Simulation summary

* Fe₇Co (space group Im3̄m, #229): r2SCAN meta-GGA EFG tensor eigenvalue Vzz for Co 0.00 ×10²¹ V/m²